Computed values

r²SCAN predicts that a neutral P-on-N antisite (P(N)) in orthorhombic In₄NP₂As [Amm2] (32-atom cell) has an average outward displacement of the defect's nearest neighbors of 0.288 angstrom and a maximum displacement of a host atom from its unrelaxed position of 0.313 angstrom.
r²SCAN gives a neutral Mn-on-Bi antisite (Mn(Bi)) in trigonal CaMn₂Bi₂ [P3̄m1] (30-atom cell) an average outward displacement of the defect's nearest neighbors of -0.259 angstrom and a maximum displacement of a host atom from its unrelaxed position of 0.287 angstrom.
r²SCAN+rVV10 predicts that a neutral Te monovacancy (V(Te)) (site 3 of 5) in triclinic ordered W₀.₇₅Mo₀.₂₅S₀.₇₅Te₁.₂₅ [P1] (24-atom cell) has an average outward displacement of the defect's nearest neighbors of -0.080 angstrom and a maximum displacement of a host atom from its unrelaxed position of 0.120 angstrom.
r²SCAN gives a neutral Ge monovacancy (V(Ge)) (site 1 of 5) in monoclinic Sn₂Ge₅Se₂Te₅ [Cm] (42-atom cell) an average outward displacement of the defect's nearest neighbors of 0.069 angstrom and a maximum displacement of a host atom from its unrelaxed position of 0.331 angstrom.
HSE predicts that a neutral Cl monovacancy (V(Cl)) (site 2 of 3) in monoclinic TlZnCl₃ [Cc] (30-atom cell) has an average outward displacement of the defect's nearest neighbors of -0.365 angstrom and a maximum displacement of a host atom from its unrelaxed position of 1.475 angstrom.
HSE predicts that a neutral Pt-on-Ca antisite in Ca2PtO4 [Pbam] (28-atom cell) has an average outward displacement of the defect's nearest neighbors of 0.001 angstrom and a maximum displacement of a host atom from its unrelaxed position of 0.310 angstrom.
r²SCAN gives a neutral Ti-on-Ta antisite (Ti(Ta)) (3-fold site) in trigonal Ti₃Ta₃C₄Si₂ [P3̄m1] (48-atom cell) an average outward displacement of the defect's nearest neighbors of -0.011 angstrom and a maximum displacement of a host atom from its unrelaxed position of 0.068 angstrom.
r²SCAN predicts that a neutral Sc monovacancy (V(Sc)) (site 2 of 2) in monoclinic MgSc₂HfN₄ [P2/m] (32-atom cell) has an average outward displacement of the defect's nearest neighbors of 0.117 angstrom and a maximum displacement of a host atom from its unrelaxed position of 0.135 angstrom.
r²SCAN gives a neutral Rh-on-Au antisite (Rh(Au)) (next to 6 Rh and 8 Zn) in trigonal Rh₂Au₃Zn₄ [P3̄m1] (36-atom cell) an average outward displacement of the defect's nearest neighbors of -0.031 angstrom and a maximum displacement of a host atom from its unrelaxed position of 0.108 angstrom.
r²SCAN predicts that a neutral Zr monovacancy (V(Zr)) in rhombohedral ordered Hf₀.₅Zr₀.₅Ge [R3̄m] (28-atom cell) has an average outward displacement of the defect's nearest neighbors of -0.092 angstrom and a maximum displacement of a host atom from its unrelaxed position of 0.094 angstrom.
r²SCAN gives a neutral Ti-on-Co antisite in Ti2Co [I4/mcm] (24-atom cell) an average outward displacement of the defect's nearest neighbors of 0.096 angstrom and a maximum displacement of a host atom from its unrelaxed position of 0.110 angstrom.
GGA-PBEsol gives a neutral Ga monovacancy (V(Ga)) (site 2 of 3) in monoclinic ordered In₀.₂Ga₀.₆Al₀.₂Sb [Cm] (30-atom cell) an average outward displacement of the defect's nearest neighbors of -0.341 angstrom and a maximum displacement of a host atom from its unrelaxed position of 0.365 angstrom.
r²SCAN gives a neutral Mo-on-Nb antisite (Mo(Nb)) in tetragonal Nb₂MoCu [P4/mmm] (32-atom cell) an average outward displacement of the defect's nearest neighbors of -0.018 angstrom and a maximum displacement of a host atom from its unrelaxed position of 0.048 angstrom.
r²SCAN gives a neutral Fe monovacancy (V(Fe)) in hexagonal FePt₃ [P6₃/mmc] (24-atom cell) an average outward displacement of the defect's nearest neighbors of -0.007 angstrom and a maximum displacement of a host atom from its unrelaxed position of 0.028 angstrom.
r²SCAN predicts that a neutral Co-on-Ru antisite (Co(Ru)) in tetragonal LaRuCoB₂ [I4̄m2] (25-atom cell) has an average outward displacement of the defect's nearest neighbors of -0.058 angstrom and a maximum displacement of a host atom from its unrelaxed position of 0.060 angstrom.
r²SCAN predicts that a neutral Zn-on-Ni antisite (Zn(Ni)) (site 5 of 5) in tetragonal TaNi₁₄Zn [P4/mmm] (32-atom cell) has an average outward displacement of the defect's nearest neighbors of 0.023 angstrom and a maximum displacement of a host atom from its unrelaxed position of 0.078 angstrom.
GGA-PBEsol gives a neutral Pu-on-Ni antisite (Pu(Ni)) in tetragonal PuNi₂Si₂ [I4/mmm] (40-atom cell) an average outward displacement of the defect's nearest neighbors of 0.304 angstrom and a maximum displacement of a host atom from its unrelaxed position of 0.488 angstrom.
r²SCAN predicts that a neutral Cu vacancy (next to 3 As) in Ca2Cu2AsSb [P-6m2] (24-atom cell) has an average outward displacement of the defect's nearest neighbors of 0.029 angstrom and a maximum displacement of a host atom from its unrelaxed position of 0.116 angstrom.
HSE gives a neutral Si-on-C antisite (next to 4 Si) in TiSi4C5 [I-4] (40-atom cell) an average outward displacement of the defect's nearest neighbors of 0.296 angstrom and a maximum displacement of a host atom from its unrelaxed position of 0.296 angstrom.
r²SCAN predicts that a neutral Ge-on-Si antisite (Ge(Si)) (site 3 of 5) in tetragonal VW₂GeSi₅ [I4mm] (36-atom cell) has an average outward displacement of the defect's nearest neighbors of 0.024 angstrom and a maximum displacement of a host atom from its unrelaxed position of 0.028 angstrom.
r²SCAN gives a neutral O monovacancy (v(O)) (site 1 of 5) in monoclinic Ni₂VPO₇ [Cm] (33-atom cell) (remark: doubtful) an average outward displacement of the defect's nearest neighbors of 0.019 angstrom and a maximum displacement of a host atom from its unrelaxed position of 0.765 angstrom.
r²SCAN gives a neutral Zn-on-Te antisite (Zn(Te)) in monoclinic Cd₂ZnS₂Te [Cm] (36-atom cell) an average outward displacement of the defect's nearest neighbors of -0.145 angstrom and a maximum displacement of a host atom from its unrelaxed position of 0.660 angstrom.
r²SCAN gives a neutral Ba-on-Bi antisite in BaAu3Bi3 [P63/m] (28-atom cell) an average outward displacement of the defect's nearest neighbors of -0.053 angstrom and a maximum displacement of a host atom from its unrelaxed position of 0.240 angstrom.
r²SCAN gives a neutral Zn monovacancy (V(Zn)) (site 2 of 3) in orthorhombic MgZn₆O₇ [Imm2] (28-atom cell) an average outward displacement of the defect's nearest neighbors of 0.199 angstrom and a maximum displacement of a host atom from its unrelaxed position of 0.228 angstrom.